Calculated properties

Task: estimate the DFT (PBEsol) result for CoAgCu2Al6 (P3m1) (+0.8% uniaxial strain along [0001]).
Answer: average transverse strain -0.143 %

Task: estimate the DFT (PBE) result for CdHgSe<sub>2</sub> (P3m1, trigonal) (uniaxial [1-100] strain of +0.75%).
Answer: average transverse strain -0.268 %

Q: What does DFT (PBE) give for O3-NaScO<sub>2</sub> (uniaxial [0001] strain of +1.2%)?
A: The average transverse strain is -0.123 %.

Task: estimate the DFT (PBEsol) result for Pb<sub>2</sub>CdSn<sub>3</sub>Te<sub>6</sub> (P4/mmm, tetragonal) (uniaxial [110] strain of +1%).
Answer: average transverse strain -0.043 %

Task: estimate the DFT (PBE) result for KCo<sub>2</sub>Hg<sub>9</sub> (P6/mmm, hexagonal) (uniaxial [1-100] strain of +2%).
Answer: average transverse strain -0.786 %

Q: What does rev-vdW-DF2 give for FeVN2Cl2 (P-6m2) (+2% uniaxial strain along [1-100])?
A: The average transverse strain is -0.555 %.

Task: estimate the DFT (r2SCAN) result for Ba<sub>3</sub>BPO<sub>7</sub> (P6<sub>3</sub>mc, hexagonal) (uniaxial [0001] strain of -1.5%).
Answer: average transverse strain 0.342 %

Task: estimate the DFT (PBE) result for Sn<sub>2</sub>Si<sub>5</sub>C<sub>2</sub>Ge<sub>5</sub> (R3m, rhombohedral) (uniaxial [0001] strain of +1%).
Answer: average transverse strain -0.195 %